Simulation summary

* amorphous In-Ga-Zn-O (In:Ga:Zn = 3:1:1), O atom (bonded to 1 In, 1 Ga and 1 Zn; 2.21 Å from the defect) at interstitial H (charge +1; as a hydroxyl; nearest metals Ga at 2.4 Å, Zn at 2.7 Å, Zn at 2.8 Å, Zn at 2.9 Å and Ga at 3.0 Å): HSE06 on r2SCAN geometries (remark: such values missed their lab check; a learned potential made the glass) nuclear quadrupole coupling constant C_Q of ¹⁷O 4.34 MHz
* a-GaZnO (Ga:Zn = 1:2), O atom (bonded to 2 Ga and 1 Zn; 3.09 Å from the defect) at an O vacancy (charge 0; the missing O was bonded to 1 Ga and 2 Zn; nearest metals Zn at 1.4 Å, Ga at 1.5 Å, Zn at 2.2 Å, Ga at 3.2 Å and Ga at 3.5 Å): LAK on r2SCAN geometries (remark: such values missed their lab check; a learned potential made the glass) nuclear quadrupole coupling constant C_Q of ¹⁷O 3.71 MHz
* underdense amorphous InGaZnO4 of density 5.24 g/cm³, O atom (bonded to 1 In and 2 Ga; 3.73 Å from the defect) at interstitial H (charge +1; as a hydroxyl; nearest metals Ga at 2.4 Å, Zn at 2.4 Å, In at 3.1 Å, Ga at 3.3 Å and Ga at 3.3 Å): LAK on r2SCAN geometries (remark: such values missed their lab check; a learned potential made the glass) nuclear quadrupole coupling constant C_Q of ¹⁷O 5.21 MHz
* amorphous In-Ga-Zn-O (In:Ga:Zn = 5:1:3), O atom (bonded to 3 In and 1 Zn; 2.83 Å from the defect) at an O vacancy holding one H (charge +1; as H on metal; the missing O was bonded to 3 In and 1 Zn; nearest metals In at 2.0 Å, In at 2.2 Å, Zn at 2.2 Å, In at 2.7 Å and In at 3.5 Å): LAK on r2SCAN geometries (remark: such values missed their lab check; a learned potential made the glass) nuclear quadrupole coupling constant C_Q of ¹⁷O -1.57 MHz
* amorphous In-Ga-Zn-O (In:Ga:Zn = 1:3:2), O atom (bonded to 2 In, 1 Ga and 1 Zn at 1.94 to 2.25 Å), defect-free, melt-quenched sample 1: LAK on r2SCAN geometries (remark: such values missed their lab check; a learned potential made the glass) nuclear quadrupole coupling constant C_Q of ¹⁷O 2.26 MHz
* amorphous In-Ga-Zn oxide (In:Ga:Zn = 1:4:1), O atom (bonded to 3 Ga and 1 Zn; 3.27 Å from the defect) at interstitial H (charge -1; as H on metal; nearest metals Ga at 1.6 Å, Zn at 2.5 Å, Ga at 2.7 Å, In at 2.9 Å and In at 3.3 Å): r2SCAN (remark: such values missed their lab check; a learned potential made the glass; usually not the lowest form at this charge; the sign means little, as η is near 1) nuclear quadrupole coupling constant C_Q of ¹⁷O -2.37 MHz, EFG tensor asymmetry 1
* amorphous In-Zn oxide (In:Zn = 1:3), O atom (bonded to 4 Zn; 3.85 Å from the defect) at an O vacancy (charge +2; the missing O was bonded to 2 In and 2 Zn; nearest metals In at 2.1 Å, Zn at 2.6 Å, Zn at 2.6 Å, In at 2.7 Å and Zn at 3.2 Å): HSE06 on r2SCAN geometries (remark: such values missed their lab check; a learned potential made the glass; includes a lasting rearrangement of the glass) nuclear quadrupole coupling constant C_Q of ¹⁷O 1.97 MHz
* a-GaZnO (Ga:Zn = 1:1), O atom (bonded to 3 Ga and 1 Zn; to 3 Ga without the defect; 3.33 Å from the defect) at an O vacancy holding one H (charge -1; as H on metal; the missing O was bonded to 3 Ga; nearest metals Ga at 1.8 Å, Ga at 1.9 Å, Ga at 2.3 Å, Zn at 3.1 Å and Zn at 3.2 Å): LAK on r2SCAN geometries (remark: such values missed their lab check; a learned potential made the glass; metals trap two of the electrons, and in HSE06 such forms are almost never as stable as charge +1) nuclear quadrupole coupling constant C_Q of ¹⁷O -2.44 MHz
* amorphous Ga2O3 (a-Ga2O3), O atom (bonded to 3 Ga; to 4 Ga without the defect; 2.45 Å from the defect) at an O vacancy holding one H (charge -1; as H on metal; the missing O was bonded to 4 Ga; nearest metals Ga at 1.2 Å, Ga at 1.5 Å, Ga at 3.2 Å, Ga at 3.4 Å and Ga at 3.4 Å): r2SCAN (remark: such values missed their lab check; a learned potential made the glass; metals trap two of the electrons, and in HSE06 such forms are almost never as stable as charge +1) nuclear quadrupole coupling constant C_Q of ¹⁷O 5.33 MHz, EFG tensor asymmetry 0.38
* amorphous In-Ga-Zn oxide (In:Ga:Zn = 1:3:6), O atom (bonded to 4 Zn; 3.30 Å from the defect) at an O vacancy holding one H (charge -1; as H on metal; the missing O was bonded to 1 Ga and 3 Zn; nearest metals Ga at 1.8 Å, Zn at 1.9 Å, Zn at 2.2 Å, Zn at 2.6 Å and Zn at 3.3 Å): LAK on r2SCAN geometries (remark: such values missed their lab check; a learned potential made the glass; metals trap two of the electrons, and in HSE06 such forms are almost never as stable as charge +1) nuclear quadrupole coupling constant C_Q of ¹⁷O -1.43 MHz
* amorphous In-Ga-Zn-O (In:Ga:Zn = 1:1:2), O atom (bonded to 2 In, 1 Ga and 1 Zn; 2.74 Å from the defect) at interstitial H (charge +1; as a hydroxyl; nearest metals In at 2.5 Å, Zn at 2.5 Å, Zn at 2.5 Å, Ga at 2.9 Å and In at 3.2 Å): r2SCAN (remark: such values missed their lab check; a learned potential made the glass) nuclear quadrupole coupling constant C_Q of ¹⁷O -3.54 MHz, EFG tensor asymmetry 0.63
* amorphous In-Ga-Zn-O (In:Ga:Zn = 2:2:1), O atom (bonded to 1 In, 2 Ga and 1 Zn; 2.56 Å from the defect) at interstitial H (charge +1; as a hydroxyl; nearest metals Ga at 2.3 Å, Ga at 2.3 Å, Zn at 2.4 Å, Zn at 2.5 Å and In at 2.6 Å): LAK on r2SCAN geometries (remark: such values missed their lab check; a learned potential made the glass; includes a lasting rearrangement of the glass; the sign means little, as η is near 1) nuclear quadrupole coupling constant C_Q of ¹⁷O 3.81 MHz